{"compound": "InGa2V3C3Ge3", "system": "freestanding sheet", "method": "WC", "remark": "doubtful: it includes the strain energy of another functional's geometry", "enthalpy of mixing from the two-dimensional end members InVCGe and GaVCGe of the same structure type [meV atom⁻¹]": -9.604}